Computed values

Cu6Hg3As4S12 (space group R3), neutral As-on-S antisite (site 4 of 4), 25-atom cell
functional: r2SCAN meta-GGA
remark: doubtful: the moment doesn't fit the electron count, so bands are partly filled on this k-mesh
net μ_spin per cell: 0.654 μB
max. atomic spin moment ms: 0.097 μB

Ge3C (space group P3m1), (11-20) surface, 3.6 Å film
functional: GGA-PBE
mean nearest-neighbor separation: 2.029 Å
vertical distance between the film's topmost and bottommost nuclei: 2.985 Å
minimum interatomic distance: 1.882 Å

LaYAl2O6 (space group R32), Sr substituting for Y, 1 in 4
functional: GGA-PBE
substitution energy E_sub: 3.39 eV

Al1 Cu2 Ga1 O4 (space group P-3m1, No. 164), neutral Ga-on-Al antisite, vs. pure elements, 32 atoms/cell
functional: GGA-PBE
formation enthalpy: 3.01 eV

TiO2 (space group I4/m), Nb substituting for Ti, 1 in 12
functional: PET-OMat-S (machine-learned potential)
substitution energy E_sub: 1.57 eV

As5 In8 P3 (space group P2, No. 3), Sn on the In site (site 5 of 5), 6.25% Sn-doped
functional: GGA-PBEsol
computed energy of the lowest unoccupied state relative to the highest occupied state: 0.000 eV

Br2 H4 Mn1 O2 (space group C2/m, No. 12)
functional: DFT-LDA
remark: not the ground state
max. atomic spin moment ms: 4.787 μB

r-boron nitride, isolated sheet, layer number N = 1
functional: r2SCAN+rVV10
cleavage energy: 0.36 J m-2